formula, symmetry, functional, average distance between O and its 4 nearest neighbours [Å], average distance between S and its 4 nearest neighbours [Å]
CdMg₂SO₂, "Cm, #8", DFT-r2SCAN, 2.089, 2.452
Nb2SO3, Pm, r2SCAN+D3(BJ), 2.173, 2.532